Relaxed structures from a DFT study of these cases:
- solid Ni(C7H18P2)2 (C7H18P2 has SMILES CP(C)CCCP(C)C); molecular crystal
- gaseous Ni(C7H18P2)2 (C7H18P2 has SMILES CP(C)CCCP(C)C)

They can include metastable forms, forms that only their symmetry keeps from distorting, and reference structures, such as a clean host or a free molecule. Many lattices were held, and may come from another functional.

The crystal (Ni(C7H18P2)2), relaxed in rev-vdW-DF2 with the lattice free:
{"group": "C2/c", "cell": {"a": 17.255, "b": 9.628, "c": 14.538, "beta": 123.78}, "sites": [["C", "8f", 0.0649, 0.2706, 0.001], ["C", "8f", 0.0652, 0.4186, 0.6882], ["C", "8f", 0.1178, 0.1737, 0.63], ["C", "8f", 0.1231, 0.2015, 0.3545], ["C", "8f", 0.1991, 0.0107, 0.2819], ["C", "8f", 0.2075, 0.13, 0.7388], ["C", "8f", 0.2168, 0.033, 0.9843], ["H", "8f", 0.0079, 0.4814, 0.679], ["H", "8f", 0.0362, 0.3309, 0.0403], ["H", "8f", 0.081, 0.2499, 0.2721], ["H", "8f", 0.0869, 0.4643, 0.6364], ["H", "8f", 0.0883, 0.0844, 0.5724], ["H", "8f", 0.0909, 0.2259, 0.4001], ["H", "8f", 0.0916, 0.1711, 0.045], ["H", "8f", 0.1236, 0.3283, 0.0094], ["H", "8f", 0.1241, 0.4226, 0.7757], ["H", "8f", 0.1327, 0.2559, 0.5886], ["H", "8f", 0.1683, 0.0874, 0.2137], ["H", "8f", 0.1902, 0.0146, 0.0368], ["H", "8f", 0.1941, 0.2459, 0.3992], ["H", "8f", 0.2195, 0.4705, 0.4838], ["H", "8f", 0.2283, 0.2114, 0.8023], ["H", "8f", 0.2311, 0.4494, 0.6532], ["H", "8f", 0.2345, 0.1439, 0.9903], ["H", "8f", 0.2349, 0.3757, 0.2737], ["Ni", "4e", 0, 0.1107, 0.75], ["P", "8f", 0.0247, 0.2369, 0.6469], ["P", "8f", 0.1252, 0.0108, 0.3385]]}

A free molecule (14 C, 36 H, 1 Ni and 4 P atoms), relaxed in rev-vdW-DF2:
55
pbc="F F F"
H 2.114 -0.887 3.118
H 3.693 -1.493 2.638
H -2.29 1.638 -2.656
H -3.455 0.471 -3.267
H 3.109 3.052 0.833
H 1.6 3.348 -0.093
H 2.843 2.259 -0.754
H 0.72 1.18 3.296
H 0.344 2.699 2.457
H 2.007 2.413 3.066
H -1.586 -2.334 2.395
H -0.318 -1.441 3.258
H -0.138 -3.209 2.99
H 0.201 -4.367 0.71
H 0.539 -3.557 -0.853
H -1.112 -3.532 -0.186
H -4.035 0.907 1.604
H -2.551 0.721 2.598
H -3.212 -0.682 1.725
H -3.256 2.932 0.224
H -1.712 3.062 -0.685
H -1.692 3.065 1.091
H 1.096 -1.181 -4.126
H 0.833 -2.313 -2.761
H 2.216 -1.192 -2.723
H 0.11 2.333 -2.709
H 0.574 1.345 -4.137
H 1.746 1.652 -2.815
H 3.566 -0.055 0.525
H 3.695 0.839 2.058
H 2.136 -3.183 1.952
H 2.648 -2.36 0.459
H -3.381 -0.734 -1.011
H -4.1 0.894 -0.991
H -1.326 -0.278 -4.082
H -1.768 -1.402 -2.774
C 2.74 -1.11 2.233
C -2.617 0.586 -2.556
C 2.354 2.591 0.174
C 1.124 1.936 2.607
C -0.499 -2.263 2.55
C -0.044 -3.496 0.078
C -3.054 0.405 1.671
C -2.193 2.637 0.208
C 1.165 -1.3 -3.03
C 0.687 1.459 -3.045
C 3.03 0.187 1.461
C 2.086 -2.224 1.401
C -3.153 0.34 -1.137
C -1.483 -0.356 -2.99
P 1.516 1.148 0.975
P 0.319 -1.893 0.929
P -1.97 0.797 0.222
P 0.136 -0.054 -2.127
Ni 0 0 0
